Computed values

r2SCAN+SOC predicts that a neutral Rh vacancy (11-fold site) in SrRh6SbAs3 [P-6m2] (33-atom cell) has a density of states N(E) averaged over approximately EF ± 0.4 eV of 0.475 states/eV per atom.
HISS gives Ti₃Ni [#223] a density of states N(E) averaged over approximately EF ± 0.4 eV of 0.790 states/eV per atom.
GFN1-xTB (tight binding) predicts that Li substituting for Nb in NbS [P-3m1] (1 in 18) has a density of states N(E) averaged over approximately EF ± 0.4 eV of 1.450 states/eV per atom.
DFT-PBEsol predicts that an Ir-on-W substitution in BaWO₄ [#15] (1 in 4) has a net spin magnetic moment per cell of 1 μ_B and a largest atomic spin magnetic moment of 0.364 μ_B.